Simulation summary

At the r²SCAN+U level, CaFeRuO4 (P21/c) shows a mass density of 5.71 g/cm3 and an energy relative to competing phases of 57 meV/atom.

According to r²SCAN+rVV10, Ag3AlP2 (P1) has a mass density of 6.12 g/cm3, an energy relative to competing phases of 72 meV/atom, a cohesive energy of 3.57 eV atom⁻¹ and an electronic density of states at the Fermi level N(E_F) of 0.15 per eV per atom.